{"formula": "atomic H on the Cu(110) surface", "case": "1.8 H atoms/nm², most stable site", "xc": "rev-vdW-DF2", "remark": "this method missed its lab check on pure metals", "Ead of H with μ_H = ½ E(H2) (gas-phase molecule, Ead < 0 exothermic) [eV]": -0.08}
{"formula": "AlCl3/(2×2)-O/Pt(111) with a quarter monolayer of fcc-site O", "case": "undissociated, 0.94 molecules/nm²", "xc": "rev-vdW-DF2", "remark": "not checked against measurements", "E_ads (vs. ½ Al2Cl6) [eV]": -1.14}
{"formula": "AlCl3 adsorbed on fluorinated anatase TiO2(001), with 4.7 terminal F per nm²", "case": "undissociated, 0.78 molecules/nm²", "xc": "HSE06-D3//r2SCAN+rVV10", "remark": "not checked against measurements; the real surface's reconstruction is left out", "E_ads (vs. ½ Al2Cl6) [eV]": -0.90}
{"formula": "(CH3)2AlCl adsorbed on the Ge(110) surface with each topmost Ge bonded to a single H", "case": "undissociated, 0.74 molecules/nm²", "xc": "ωB97M-V//r2SCAN+rVV10", "remark": "not checked against measurements", "adsorption energy referenced to half a gas-phase [AlMe2Cl]2 molecule [eV]": 0.13}
{"formula": "AlMe3 adsorbed on GaN(10-10), with one NH2 on each top Ga and one H on each top N", "case": "undissociated, 1.01 molecules/nm²", "xc": "r2SCAN+rVV10", "remark": "not checked against measurements", "ΔE_ads relative to ½ Al2(CH3)6(g) [eV]": -1.02}
{"formula": "AlMe3 adsorbed on GaAs(100)-(2×2), ending in As dimers with one H each", "case": "undissociated, 0.78 molecules/nm²", "xc": "HSE06-D3//r2SCAN+rVV10", "remark": "not checked against measurements", "ΔE_ads relative to ½ Al2(CH3)6(g) [eV]": -0.57}
{"formula": "atomic Cl on the Si-terminated NiSi2(111) surface", "case": "2.0 Cl atoms/nm², most stable site", "xc": "RPBE on rescaled rev-vdW-DF2 geometries", "remark": "the same calculation in rev-vdW-DF2 missed its lab check on pure metals", "adsorption energy (Cl taken from gaseous HCl minus ½ H2, negative if exothermic) [eV]": -0.97}
{"formula": "single CH4 molecule on freestanding graphene with a pore formed by removing one six-carbon ring and substituting N for the 6 edge atoms", "xc": "HSE06-D3(BJ) on r2SCAN+rVV10 geometries", "remark": "r2SCAN+rVV10 missed its lab check on the few such cases measured; the molecule can also react with the sheet", "E(physisorbed system) − E(clean surface) − E(free adsorbate) [eV]": -0.184}
{"formula": "atomic F on the Al-terminated γ-TiAl(110) surface", "case": "indices of the four-atom cell, 1.5 F atoms/nm², most stable site", "xc": "BEEF-vdW on rescaled rev-vdW-DF2 geometries", "remark": "the same calculation in rev-vdW-DF2 missed its lab check on pure metals", "adsorption energy (F taken from gaseous HF minus ½ H2, negative if exothermic) [eV]": -1.56}
{"formula": "AlMe2Cl adsorbed on Si(111), with one CH3 on each top Si atom", "case": "undissociated, 0.87 molecules/nm²", "xc": "r2SCAN+rVV10", "remark": "not checked against measurements", "adsorption energy referenced to half a gas-phase [AlMe2Cl]2 molecule [eV]": 0.24}
{"formula": "one CH4 molecule on free-standing monolayer h-BN with a triangular nine-atom hole (six B and three N) whose 9 rim atoms each carry one H", "xc": "RPBE-D3(0) on r2SCAN+rVV10 geometries", "remark": "r2SCAN+rVV10 missed its lab check on the few such cases measured", "E(physisorbed system) − E(clean surface) − E(free adsorbate) [eV]": -0.216}
{"formula": "AlCl3 on the bare MgO(100) surface", "case": "undissociated, 0.71 molecules/nm²", "xc": "r2SCAN+rVV10", "remark": "not checked against measurements", "E_ads (vs. ½ Al2Cl6) [eV]": -2.19}
{"formula": "dimethylaluminium chloride adsorbed on adsorbate-free Cu2O(111)", "case": "undissociated, 0.81 molecules/nm²", "xc": "r2SCAN+rVV10", "remark": "not checked against measurements; the surface is metastable, as it has a lower form; at best metastable, as a reacted form is lower in r2SCAN+rVV10", "adsorption energy referenced to half a gas-phase [AlMe2Cl]2 molecule [eV]": -2.09}
{"formula": "C adsorbed on Nb(110)", "case": "C at its most stable site, 1.6 atoms/nm²", "xc": "RPBE on rescaled rev-vdW-DF2 geometries", "remark": "the same calculation in rev-vdW-DF2 missed its lab check on pure metals", "reaction energy ΔE for CH4(g) + * → C* + 2 H2(g) (negative if exothermic) [eV]": 0.60}
{"formula": "one He atom on free-standing monolayer h-BN with a ten-atom hole (two fused rings) whose 8 rim atoms each carry one H", "case": "the relaxed defect's two sides differ, and one is called the upper", "xc": "RPBE-D3(0) on r2SCAN+rVV10 geometries", "remark": "r2SCAN+rVV10 missed its lab check on the few such cases measured", "adsorption energy (in its physisorption well on the upper side, negative if bound) [eV]": -0.042}
{"formula": "H adsorbed on Ru(10-10)", "case": "H at its most stable site, 1.4 atoms/nm²", "xc": "rev-vdW-DF2", "remark": "this method missed its lab check on pure metals", "Ead of H with μ_H = ½ E(H2) (gas-phase molecule, Ead < 0 exothermic) [eV]": -0.56}
{"formula": "C adsorbed on W(110)", "case": "C at its most stable site, 1.8 atoms/nm²", "xc": "rev-vdW-DF2", "remark": "this method missed its lab check on pure metals", "reaction energy ΔE for CH4(g) + * → C* + 2 H2(g) (negative if exothermic) [eV]": 0.85}
{"formula": "AlMe2Cl adsorbed on β-Si3N4(10-10) with 4.5 NH2 and 4.5 NH per nm²", "case": "undissociated, 0.76 molecules/nm²", "xc": "RPBE-D3//r2SCAN+rVV10", "remark": "not checked against measurements", "adsorption energy referenced to half a gas-phase [AlMe2Cl]2 molecule [eV]": -1.23}
{"formula": "BH3 adsorbed on α-quartz SiO2(0001) with 9.7 geminal silanols per nm²", "case": "coverage 0.70 per nm², intact", "xc": "rev-vdW-DF2//r2SCAN+rVV10", "remark": "the same calculation in r2SCAN+rVV10 missed its lab check", "E_ads (vs. ½ B2H6) [eV]": 0.13}
{"formula": "AlMe2Cl adsorbed on bare 4H-SiC(11-20)", "case": "undissociated, 0.93 molecules/nm²", "xc": "RPBE-D3//r2SCAN+rVV10", "remark": "the same calculation in r2SCAN+rVV10 missed its lab check", "adsorption energy referenced to half a gas-phase [AlMe2Cl]2 molecule [eV]": -2.45}
{"formula": "isolated He atom on unsupported monolayer MoS2 (1H phase) with one upper-surface S vacancy", "xc": "HSE06-D3(BJ) on r2SCAN+rVV10 geometries", "remark": "r2SCAN+rVV10 missed its lab check on the few such cases measured", "adsorption energy (in its physisorption well on the upper side, negative if bound) [eV]": -0.037}
{"formula": "H-passivated AlN(0001) (2×2) surface with N adatoms", "case": "reaction GaCl(g) → GaCl* (adsorption of a growth species), in-plane supercell area 1.00 nm²", "xc": "RPBE//r2SCAN+rVV10", "remark": "not checked against measurements; a bond of the slab itself opens", "energy of adsorption (negative when energetically favourable) [eV]": -0.45}
{"formula": "AlMe3 adsorbed on zinc-blende ZnS(110), with one H2S for each top Zn, a third of them split into SH and H", "case": "undissociated, 0.82 molecules/nm²", "xc": "HSE06-D3//r2SCAN+rVV10", "remark": "not checked against measurements", "ΔE_ads relative to ½ Al2(CH3)6(g) [eV]": -0.53}
{"formula": "AlCl3 adsorbed on the clean Ag(111) surface", "case": "undissociated, 0.87 molecules/nm²", "xc": "r2SCAN+rVV10", "remark": "this method missed its lab check", "E_ads (vs. ½ Al2Cl6) [eV]": -0.65}